Computed values

With PBEsol on HSE06 geometries, we obtain for a magnesium substitutional (Mg_{Si}) in diamond cubic silicon (#227) (charge +1, spin 3/2, about Td symmetry, nucleus: Si with 4 Si at 2.33 to 2.36 Å, 3.9 Å from the atom with the most spin, mean of 12 alike) (remark: a mean over unlike nuclei or directions) a spin density integrated over the atom's Voronoi cell of 0.033 electrons.
With r2SCAN on HSE06 geometries, we obtain for a vacancy–chlorine defect pair (V_{Si}–Cl_{C}) in 4H-silicon carbide (#186) (4H polytype, charge 0, spin 1/2, on the hexagonal site of C and the quasi-cubic site of Si, about C1 symmetry, nucleus: C with 4 Si at 1.88 to 1.90 Å, 2.91 Å from the atom with the most spin) a spin density integrated over the atom's Voronoi cell of 0.054 electrons.